DFT results

Task: estimate the r2SCAN+rVV10 result for MgB$_{9}$N(0001) (R$\bar{3}$m) deposited on nickel fluoride (101) (P4$_{2}$/mnm).
Answer: interface separation energy 1.49 J/m^2, closest atomic contact across the interface 1.52 Å and interfacial dipole energy -1.10 eV

Q: What does r2SCAN+rVV10 with HSE06 band edges give for a film of magnesium oxide (100) (Fm$\bar{3}$m) on potassium peroxide (010) (Cmce)?
A: The valence-band edge of MgO above that of KO is -1.09 eV and the conduction-band edge of MgO above that of KO is 1.36 eV.

Q: What does r2SCAN+rVV10 give for Cmcm YGe(001) on R-3m Sb2Te3(0001) (remark: this method failed a lab check: work of separation)?
A: The interface separation energy is 0.781 J/m^2.

Q: What does r2SCAN+rVV10 give for potassium hydride (110) (Fm$\bar{3}$m) deposited on germanium(110) (Fd$\bar{3}$m), lattice match 4?
A: The interface separation energy is 1.12 J/m^2, the closest atomic contact across the interface is 1.59 Å and the interfacial dipole energy is -3.48 eV.

Task: estimate the r2SCAN+rVV10 with HSE06 band edges result for Pm-3n Nb3Au(100) on Fm-3m MgS(100) (remark: this method failed a lab check: a barrier's change between two metals on one substrate).
Answer: n-SBH 0.567 eV and p-SBH 3.27 eV

Task: estimate the HSE06 with spin–orbit coupling result for the In$_{0.1875}$Al$_{0.0625}$Ga$_{0.75}$As/GaAs$_{0.75}$Sb$_{0.25}$ heterojunction on GaAs(001).
Answer: conduction-band edge of GaAs$_{0.75}$Sb$_{0.25}$ above that of In$_{0.1875}$Al$_{0.0625}$Ga$_{0.75}$As 0.155 eV, valence-band edge of In$_{0.1875}$Al$_{0.0625}$Ga$_{0.75}$As above that of GaAs$_{0.75}$Sb$_{0.25}$ -0.335 eV, calculated band gap of In$_{0.1875}$Al$_{0.0625}$Ga$_{0.75}$As 1.12 eV and calculated band gap of GaAs$_{0.75}$Sb$_{0.25}$ 0.941 eV

Q: What does r²SCAN give for Zr$_{3}$In/zirconia (remark: a learned potential made the glass)?
A: The work function of the separated electrode is 3.50 eV and the work of separation W$_{sep}$ without relaxation is 3.57 J/m^2.

Q: What does r2SCAN+rVV10 with HSE06 band edges give for a film of germanium telluride (111) (Fm$\bar{3}$m) on SrZn$_{2}$P$_{2}$(0001) (P$\bar{3}$m1)?
A: The valence-band edge of GeTe above that of SrZn$_{2}$P$_{2}$ is 0.122 eV and the conduction-band edge of GeTe above that of SrZn$_{2}$P$_{2}$ is -1.04 eV.

Q: What does r2SCAN+rVV10 with HSE06 band edges give for the tantalum(110) (Im$\bar{3}$m)/ZnPtF$_{6}$(01$\bar{1}$2) (R$\bar{3}$) contact (remark: this method failed a lab check: a barrier's change between two metals on one substrate)?
A: The n-SBH is 0.663 eV and the p-SBH is 3.60 eV.

Task: estimate the r2SCAN+rVV10 with HSE06 band edges result for P-3m1 CaCd2Sb2(10-11) on P42/mnm TiO2(100).
Answer: valence-band edge of CaCd$_{2}$Sb$_{2}$ above that of TiO$_{2}$ 3.29 eV and conduction-band edge of CaCd$_{2}$Sb$_{2}$ above that of TiO$_{2}$ 0.498 eV

Q: What does r2SCAN+rVV10 give for terbium(10$\bar{1}$0) (P6$_{3}$/mmc) deposited on Ba$_{3}$In$_{2}$O$_{6}$(001) (I4/mmm)?
A: The closest atomic contact across the interface is 2.10 Å and the interfacial dipole energy is 1.02 eV.

Q: What does r2SCAN+rVV10 give for NdSF(001) (P4/nmm) deposited on silicon(100) (Fd$\bar{3}$m)?
A: The closest atomic contact across the interface is 2.32 Å and the interfacial dipole energy is -0.425 eV.

Task: estimate the r2SCAN+rVV10 result for Fm-3m Cu(111) on Fm-3m Mg2Si(111) (remark: this method failed a lab check: work of separation).
Answer: interface separation energy 1.72 J/m^2

Q: What does r2SCAN+rVV10 with HSE06 band edges give for the SrFI/MoSi$_{2}$N$_{4}$ vdW heterojunction (remark: this method failed a lab check: barrier for holes)?
A: The valence-band edge of MoSi$_{2}$N$_{4}$ above that of SrFI is 1.23 eV.

Task: estimate the r2SCAN+rVV10 result for the MoSTe/Mo$_{0.75}$W$_{0.25}$Se$_{2}$ vdW heterojunction.
Answer: E$_{b}$ 18.0 meV/Å², interlayer distance 3.73 Å and interface dipole potential step -0.130 eV

Task: estimate the r2SCAN+rVV10 result for mercuric iodide (001) (P4$_{2}$/nmc) deposited on Ca$_{4}$P$_{2}$O(001) (I4/mmm).
Answer: interface separation energy 0.617 J/m^2, closest atomic contact across the interface 3.23 Å and interfacial dipole energy 1.56 eV

Q: What does r2SCAN+rVV10 give for rhodium monotelluride (10$\bar{1}$0) (P6$_{3}$/mmc) deposited on barium titanate (11$\bar{2}$0) (R3m), lattice match 2?
A: The closest atomic contact across the interface is 2.86 Å and the interfacial dipole energy is 0.147 eV.

Q: What does r2SCAN+rVV10 give for zinc selenide (110) (F$\bar{4}$3m) deposited on tin dioxide (100) (P4$_{2}$/mnm)?
A: The interface separation energy is 0.465 J/m^2, the closest atomic contact across the interface is 2.03 Å and the interfacial dipole energy is -0.465 eV.

Task: estimate the r2SCAN+rVV10 result for RbErO$_{2}$(0001) (R$\bar{3}$m) deposited on boron nitride (0001) (P6$_{3}$/mmc).
Answer: interface separation energy 0.193 J/m^2, closest atomic contact across the interface 3.64 Å and interfacial dipole energy -0.0495 eV

Q: What does r2SCAN+rVV10 give for P63/mmc Tb(10-10) on Ia-3 Pr2O3(100)?
A: The closest atomic contact across the interface is 2.15 Å and the interfacial dipole energy is 4.55 eV.

Q: What does r2SCAN+rVV10 give for the lithium fluoride (001) (rock salt type)/platinum(111) interface?
A: The interfacial distance is 2.90 Å.

Q: What does r2SCAN+rVV10 with HSE06 band edges give for R-3m LiCoO2(0001) on P42/mnm SnO2(101)?
A: The valence-band edge of LiCoO$_{2}$ above that of SnO$_{2}$ is 1.60 eV and the conduction-band edge of LiCoO$_{2}$ above that of SnO$_{2}$ is 3.00 eV.

Q: What does r2SCAN+rVV10 with HSE06 band edges give for the aluminum(100) (Fm$\bar{3}$m)/cesium fluoride (100) (Fm$\bar{3}$m) contact (remark: this method failed a lab check: a barrier's change between two metals on one substrate)?
A: The n-SBH is 2.63 eV and the p-SBH is 4.72 eV.

Task: estimate the r2SCAN+rVV10 with HSE06 band edges result for a film of RbLuO$_{2}$(10$\bar{1}$4) (R$\bar{3}$m) on lanthanum oxyorthosilicate (100) (P2$_{1}$/c).
Answer: valence-band edge of RbLuO$_{2}$ above that of La$_{2}$SiO$_{5}$ 0.581 eV and conduction-band edge of RbLuO$_{2}$ above that of La$_{2}$SiO$_{5}$ -0.491 eV